First-principles data

| Formula | Case | Functional | Remark | in-plane surface stress τ in the direction of the 5.34 Å cell vector (positive in tension) [N/m] | Tension-positive surface stress at right angles to the cell's 5.34 Å side [N/m] | Shear surface stress abs(f_12) (axis 1 along the 5.34 Å lattice vector) [N/m] |
|---|---|---|---|---|---|---|
| I41/amd TiO₂ (anatase) as a freestanding (112) slab 4 cation layers thick | clean surface | r²SCAN+rVV10 | not checked against measurements | -1.41 | -0.04 | 0.00 |